{"formula": "CsRbH2Se2", "sg": "P1", "xc": "AM05", "mixing enthalpy with respect to P-1 CsHSe and P-1 RbHSe [meV atom⁻¹]": 5.307}